First-principles data

Formula	Space group	Case	Theory	Remark	Result
neutral aqueous hydrolysis of Ge(SiH3)(OH)F–SiH3 (a cluster mimicking SiGe) at the Ge–Si bond	-	+3 explicit H2O, pure H2O, associative	PBE0-D3(BJ)/SMD//B3LYP-D4	this method missed its lab check; in ωB97M-V/SMD it lies below a neighboring minimum, so is no barrier from that side	Gibbs activation energy ΔG‡ of TS1 measured from the separate reactants (2 H transfers with formation of the Ge-O bond, 25 °C) 54.0 kJ mol⁻¹; Gibbs energy ΔG of transition state 3 (involving 2 hydrogen transfers) at 25 °C referenced to the reactants at infinite separation 138.4 kJ mol⁻¹
IGZO	R3m	substitutional Be on the Ga site (BeGa), ordered host, 1×10²⁰ defects per cm³ in charge state +1, excluding free-carrier scattering	HSE06 (partly with r2SCAN force constants) + T-matrix and Boltzmann transport	the same calculation in r2SCAN missed its lab check on dopants that give free carriers; the real, disordered material conducts heat much less well	mean rate of pure mass-difference scattering of phonons by defects at 0.5 THz 0.0041 ns⁻¹; mean rate of pure mass-difference scattering of phonons by defects at 1 THz 0.063 ns⁻¹; mean rate of pure mass-difference scattering of phonons by defects at 1.5 THz 0.34 ns⁻¹; mean rate of pure mass-difference scattering of phonons by defects at 2 THz 0.80 ns⁻¹; mean rate of pure mass-difference scattering of phonons by defects at 3 THz 1.1 ns⁻¹; mean rate of pure mass-difference scattering of phonons by defects at 4 THz 3.6 ns⁻¹
atomic N adsorbed on bare α-Al2O3(1-102)	-	coverage 0.82 per nm²	ωB97M-V//r2SCAN+rVV10	not checked against measurements	adsorbate binding energy Eb (more negative = stronger binding) -0.78 eV; adsorption energy using one-half the total energy of free N2 as the zero 4.23 eV
HfO2 on SiO2 (both amorphous)	-	O atom (bonded to 1 Si at 1.62 Å and 2 Hf at 2.06 to 2.34 Å; 4.0 Å from the defect's centre; 0.9 Å into the amorphous HfO2 from the interface) at an O vacancy with added H (charge +1; 1.2 Å into the amorphous HfO2 from the interface) in a stack	r2SCAN ΔSCF on HSE06 geometries	atoms' shifts narrowly missed their lab check; one small model of the interface	EB(O 1s, with defect) − EB(O 1s, same atom without defect) 0.36 eV
homogeneous gas reaction Ta(CH3)3Cl2 + Br → Ta(CH2)(CH3)2Cl2 + HBr (abstraction by Br)	-	-	CCSD(T)//ωB97X-D3(BJ)	the same calculation in ωB97M-V missed its lab check on transition metals' reaction enthalpies	heat of reaction ΔH at 298 K 42.2 kJ mol⁻¹
Nb4N3	I4/mmm	substitutional Mg on the Nb site (MgNb), most stable of the symmetry-inequivalent sites	PBEsol on r2SCAN geometries	not checked against measurements	heat of solution of magnesium (references: bulk Mg and bulk Nb) 0.50 eV
dimerized Si(100) slab (2×1 reconstruction, one terminal H per dimer atom)	-	band of the C-C stretch of CH bonded to two C (mixed with the bend of CH bonded to two C; the highest in wavenumber of 3 such; one mode per cell) at the reacting site after the step Si-H* + CoCp2 → Si-C5H5* + CoH(C5H5), cell area 1.2 nm²	PBEsol	the product may have lower forms	bond length averaged over the stretching bonds 1.368 angstrom
clean (110) surface of molybdenum	-	band of the rock of CH3 bonded to Si (mixed with the rock of CH3 bonded to Mo and Si; the higher in wavenumber of 2 such; one mode per cell) at the reacting site before the step Cl* + SiMe3* → SiMe3Cl (earlier: SiMe3Cl dissociates at its bond to Cl), cell area 1.1 nm²	PBEsol	such values missed their lab check in r2SCAN+rVV10	ω_harm 786 cm⁻¹
diamond-cubic Ge	Fd-3m	Sn on Ge's site next to interstitial H, at the measured lattice, charge 0, spin 1/2, about C3v symmetry, nucleus: Ge with 4 Ge at 2.45 Å, 6.26 Å from the atom with the most spin, mean of 3 alike	DD-PBE0 on HSE06 geometries	this charge is never the stable one; sensitive to the k-mesh; the isotropic part lacks core polarization	a_iso(⁷³Ge) -5.35 MHz; ⁷³Ge dipolar hyperfine constant T (A∥ = a_iso + 2T) -0.66 MHz
a bilayer of PtSSe (S-Pt-Se from the bottom) on PtS2 sliding from AbC AbC to AbC BcA stacking	-	sites lettered from the bottom, anions in capitals, strained to a common lattice	LDA	not checked against measurements	peak interlayer shear stress out of AbC AbC stacking 2805 MPa
a parallel bilayer of CdI2-type PbCl2 in AbC BcA stacking	-	sites lettered from the bottom, anions in capitals	rev-vdW-DF2	not checked against measurements	total energy relative to the AbC AbC-stacked bilayer -14.39 meV per unit cell; interlayer separation measured between the facing planes of atoms 2.665 angstrom; rigid-layer shear mode frequency 18.8 cm⁻¹; wavenumber of the rigid-layer breathing mode 25.7 cm⁻¹
amorphous In-Ga-Zn-O (In:Ga:Zn = 3:2:1)	-	O atom (bonded to 2 In and 2 Zn; to 2 In, 1 Ga and 2 Zn without the defect; 3.25 Å from the defect) at interstitial H (charge -1; as H on metal; nearest metals Zn at 1.8 Å, In at 1.8 Å, In at 2.7 Å, Zn at 3.3 Å and Zn at 3.3 Å)	r2SCAN	not checked against measurements; a learned potential made the glass; usually not the lowest form at this charge; without the cell's charged background, about 0.2 eV higher per unit of positive charge; with the core hole its sign may differ	ΔEB(O 1s, initial state) with respect to the pristine-film O average -0.48 eV; initial-state contribution to the O 1s binding energy shift, referenced to the same atom with no defect present 0.03 eV